First-principles data

crystal & symmetry & case & functional & remark & result \\
\hline
CaF2-type platinum dialuminide & - & - & PBE & - & electronic DOS in a window of about ±0.2 eV centered on the Fermi energy 0.394 states/eV per atom; average electron speed at the Fermi level 9.862 10⁵ m/s \\
GeSi5N8 & R-3m & neutral N vacancy (next to 4 Si), 28-atom cell, from the pure elements & r²SCAN & - & defect formation energy 5.71 eV \\
Pd₂SiGe & Pmc2₁ & (010) face, 18.5 Å thin film & LDA & - & work function Φ 4.65 eV \\
ScNbInC & P63mc & - & PBE & - & a-axis lattice constant 3.249 angstrom; c 14.86 angstrom; ρ_calc 6.472 g/cm^3; average distance from each atom to its closest neighbor 2.435 angstrom; shortest interatomic contact 2.189 angstrom \\
Cu₃Sn & P6₃/mmc & (0001) face, 4.3 Å thin film & PBEsol & - & surface formation energy 1.12 J/m² \\
PdCuSi₂Ge₂ & R3m & - & PBE & - & a-axis lattice constant 4.226 angstrom; c 19.71 angstrom \\
MgZnAl4Se8 & F-43m & - & PBEsol & - & static relative permittivity 12.5 \\
lutetium niobate & P2/c & (001) face, 7.8 Å thin film & r2SCAN+rVV10 & doubtful: it includes the strain energy of another functional's geometry & surface formation energy 1.26 J/m² \\
HfZrCN & R3m & Se_N defect, site fraction 1/7 & PBE & - & electronic DOS in a window of about ±0.4 eV centered on the Fermi energy 0.259 states/eV per atom \\
Ga2Al3As2Sb3 & Cm & - & HSE06 & - & calculated E_gap 1.13 eV \\
GeSiO₄ & Cmmm & (010) face, 12.3 Å thin film & PBEsol & - & surface formation energy 1.14 J/m² \\
ScPb₂TaO₆ & Pmm2 & Bi_Pb defect, site fraction 1/8 & PBE & doubtful: it includes the strain energy of another functional's geometry & substitution energy 1.88 eV \\